Calculated properties

With HSE06 hybrid DFT, we obtain for thortveitite-type indium disilicate (+1.6% strain applied along the [001] axis) a longest Si bond length in the first coordination shell of 1.637 angstrom and a mean lateral strain ε_lat of -0.538 %.